Computed values

## PdAu6Cu in P4/mmm, neutral Au-on-Cu antisite, 32-atom cell, from the pure elements
SevenNet-0 (machine-learned potential) results
defect formation enthalpy ΔH$_f$: 0.1 eV

## Na$_2$LiRhH$_6$ in Fm-3m, neutral lithium vacancy (V$_{Li}$), supercell of 40 atoms
rSCAN results
net spin magnetic moment per cell: 1 Bohr magnetons
largest on-site spin moment: 0.050 Bohr magnetons

## LaPt$_2$Zn$_4$ in P4$_2$/mnm
PET-OMat-S (machine-learned potential) results
remark: without LO-TO splitting
highest Γ-point phonon frequency: 191 cm-1

## Mg$_2$Ag$_3$In in Cmmm, gallium atom occupying an indium lattice site (Ga$_{In}$), 16.7% Ga doping
r²SCAN results
density of states within about 0.4 eV of the Fermi energy: 0.231 states/eV per atom

## Ti$_6$FeIn$_2$ in P-62m
HSE results
density of states within about 0.4 eV of the Fermi energy: 0.736 states/eV per atom

## Ba2Pb4HfO8 in I4/mmm
r²SCAN+rVV10 results
remark: doubtful: it includes the strain energy of another functional's geometry
energy of mixing ΔE$_{mix}$ (reference states: Ba$_6$HfO$_8$ and Pb$_6$HfO$_8$, both in space group Fm-3m): -12.97 meV per atom

## V3Co in Pm-3n, Ru substituting for Co, 1 in 8
HSE results
density of states within about 0.4 eV of the Fermi energy: 0.468 states/eV per atom

## BaPd$_2$Al$_5$ in Immm, (010)-oriented surface, 11.0 Å thick film
GGA-PBEsol results
density of states within about 0.2 eV of the Fermi energy: 0.519 states/eV per atom

## VCr$_4$Ir$_5$ in P4/mmm, cobalt atom occupying an iridium lattice site (Co$_{Ir}$) (site 3 of 3), 20% Co doping
r²SCAN results
unit-cell parameter a: 2.644 Å
lattice constant c: 18.08 Å
mean dopant–neighbour distance over the 12 closest atoms: 2.544 Å
volume change per atom: -3.141 %

## Hg2SnGeAs4 in Fmm2
GGA-PBEsol results
cell volume per atom: 27 A^3/atom

## TiCoAl$_2$ in R3m, (11-20)-oriented surface, 5.7 Å thick film
GGA-PBEsol results
density of states within about 0.2 eV of the Fermi energy: 0.957 states/eV per atom

## HfAg$_4$Zn$_5$ in P4/mmm, (110)-oriented surface, 8.7 Å thick film
r²SCAN+D3(BJ)-ATM results
remark: doubtful: it includes the strain energy of another functional's geometry
surface formation energy: 1.4 J m-2

## ordered LiCl$_{0.5}$Br$_{0.5}$ in P-4m2, neutral bromine vacancy (V$_{Br}$), 32-atom cell, chemical potentials of the pure elements
PBEsol+D3(BJ) results
remark: doubtful: it includes the strain energy of another functional's geometry
defect formation enthalpy ΔH$_f$: 4.8 eV

## Y2MnNiO6 in C2/m, neutral Y vacancy, 40-atom cell
GGA-PBEsol results
net spin magnetic moment per cell: 17 Bohr magnetons
largest on-site spin moment: 2.625 Bohr magnetons

## Ti3Cu4Si2 in P-62m, (10-10) surface, 5.2 Å film
AM05 results
density of states within about 0.2 eV of the Fermi energy: 0.928 states/eV per atom

## Pt$_4$NiAl$_4$Co in Amm2
r²SCAN results
formation energy from the elements: -0.8 eV atom⁻¹